crystal & method & remark & result \\
\hline
amorphous indium gallium zinc oxide (In:Ga:Zn = 5:1:6 in atomic ratio) with interstitial hydrogen & DD-PBE0 & a learned potential made the glass; not checked against measurements & σ[ε(+1/-1)] across samples (lowest-energy site for each q, only the hydride for q = -1) 0.11 eV \\
interstitial H in amorphous In-Zn oxide (In:Zn = 1:2) & HISS & a learned potential made the glass; not checked against measurements; some of its traps are shallow in r2SCAN, and may ionise in a larger cell & std. dev. over samples of the +1/-1 transition energy level, most stable site for each charge 0.13 eV \\